Simulation summary

The (110) face of Sr3In2P4 (Pnnm) (top layer P, then In, Sr and P, from the bulk band edges) was studied in r²SCAN+rVV10, where its CBM depth below vacuum equals 3.41 eV.

The (110) face of ZnBeTe2 (Pmn21) (top layer ZnBeTe2, then ZnBeTe2, from the bulk band edges) was studied in r²SCAN+rVV10, where its CBM depth below vacuum equals 3.11 eV.

Within HSE, the (110) face of B1 YN (top layer a half layer of YN, then YN, from the bulk band edges) is found to have a CBM depth below vacuum of 2.64 eV.

The (001) face of Cd2Sn2As3P (C2) (top layer a half layer of As, then Cd, from the bulk band edges) was studied in r²SCAN+rVV10, where its CBM depth below vacuum equals 4.57 eV.

Within HSE, the (001) face of Cu2NiSiO5 (C2/m) (top layer Cu, then 2 O, from the bulk band edges) is found to have a CBM depth below vacuum of 3.18 eV.

Within HSE, the (010) surface of ScRhO3 (P21/c) (ending in half a plane of O over O and 2 Rh, from the bulk band edges) is found to have a CBM depth below vacuum of 3.27 eV.

Within r²SCAN, the (100) surface of CaGa2O4 (P21/c) (ending in O over Ca, from the bulk band edges) is found to have a CBM depth below vacuum of 3.18 eV.

Within r²SCAN, the (100) surface of Zn2PN3 (Cmc21) (ending in Zn over N, from the bulk band edges) is found to have a CBM depth below vacuum of 2.26 eV.

Within r²SCAN, the (111) face of LaY3O6 (Ia-3) (top layer 3 O, then 6 O, from the bulk band edges) is found to have a CBM depth below vacuum of 1.20 eV.

The (112) surface of TiGeO4 (I-4m2) (ending in 2 O over TiGe, from the bulk band edges) was studied in r²SCAN, where its CBM depth below vacuum equals 5.57 eV.

Within HSE, the (0001) face of ScSiTe3 (P-31m) (top layer 3 Te, then Si, from the bulk band edges) is found to have a CBM depth below vacuum of 4.60 eV.

Within HSE, the (13-3) face of Cu2SiSe3 (Cc) (top layer Cu2SiSe3, then Cu2SiSe3, from the bulk band edges) is found to have a CBM depth below vacuum of 4.45 eV.

The (01-12) surface of Ti2Ru3As2 (R3m) (ending in Ru over 2 Ti, from the bulk band edges) was studied in HSE, where its CBM depth below vacuum equals 3.05 eV.

The (100) surface of cubic SrSnO3 (Pm-3m) (ending in SnO2 over SrO, from the bulk band edges) was studied in r²SCAN, where its CBM depth below vacuum equals 3.27 eV.

The (101) face of K3ZnH5 (I4/mcm) (top layer a half layer of H, then H and K, from the bulk band edges) was studied in HSE, where its CBM depth below vacuum equals 0.56 eV.

Within r²SCAN+rVV10, the (010) face of K2SnSe3 (P-1) (top layer K, then Se, from the bulk band edges) is found to have a CBM depth below vacuum of 2.36 eV.

The (101) face of MgGa2SnAs4 (I-42m) (top layer As, then Ga, As and Mg, from the bulk band edges) was studied in r²SCAN+rVV10, where its CBM depth below vacuum equals 4.54 eV.

The (010) face of K2PdP2 (Cmcm) (top layer K, then 2 P, from the bulk band edges) was studied in HSE (remark: The ionisation energy lies outside the usual range, so it may be wrong), where its CBM depth below vacuum equals 0.36 eV.

Within r²SCAN, the (112) face of zircon-type NbBO4 (top layer O, then O and NbB, from the bulk band edges) is found to have a CBM depth below vacuum of 4.92 eV.

The (100) face of Ag4(SO4)Te (P213) (top layer 2 O, then Ag, from the bulk band edges) was studied in HSE, where its CBM depth below vacuum equals 5.04 eV.

The (010) face of Sr2PbO4 (Pbam) (top layer Sr, then O, from the bulk band edges) was studied in HSE, where its CBM depth below vacuum equals 2.48 eV.

The (100) surface of BaZnF4 (Cmc21) (ending in BaZnF4 over BaZnF4, from the bulk band edges) was studied in HSE, where its CBM depth below vacuum equals 0.66 eV.

The (10-10) face of Na3La9O3(BO3)8 (P-62m) (top layer a half layer of O, then 2 La, from the bulk band edges) was studied in r²SCAN, where its CBM depth below vacuum equals 1.59 eV.

Within r²SCAN, the (010) face of PdAuF5 (P-1) (top layer a half layer of Au, then F, from the bulk band edges) is found to have a CBM depth below vacuum of 6.30 eV.

Within HSE, the (001) surface of BaLa2CoS5 (I4/mcm) (ending in half a plane of S over La2S, from the bulk band edges) is found to have a CBM depth below vacuum of 4.08 eV.

Within HSE, the (10-10) face of Mn3Nb6O11 (P-3m1) (top layer a half layer of O, then MnO, from the bulk band edges) is found to have a CBM depth below vacuum of 3.08 eV.

Within HSE, the (101) face of Cd2Zn2TeSe3 (C2) (top layer ZnSe, then Cd2TeSe, from the bulk band edges) is found to have a CBM depth below vacuum of 4.29 eV.

Within r²SCAN, the (001) surface of BaNi2S4 (P21/m) (ending in half a plane of BaS over S, from the bulk band edges) is found to have a CBM depth below vacuum of 3.58 eV.

The (10-11) face of Sc3GaO6 (R-3) (top layer a half layer of Sc, then O and ScO2, from the bulk band edges) was studied in r²SCAN, where its CBM depth below vacuum equals 1.04 eV.

The (11-20) face of Zn2ScSbO6 (R3) (top layer 2 O, then O, from the bulk band edges) was studied in HSE, where its CBM depth below vacuum equals 3.79 eV.

The (001) face of Ag3TaTe2Se2 (Cmm2) (top layer a half layer of Ag, then 2 Se, from the bulk band edges) was studied in r²SCAN+rVV10, where its CBM depth below vacuum equals 2.81 eV.

The (110) face of Mg2CdZnS4 (I-42m) (top layer S, then 2 Mg, from the bulk band edges) was studied in r²SCAN, where its CBM depth below vacuum equals 3.44 eV.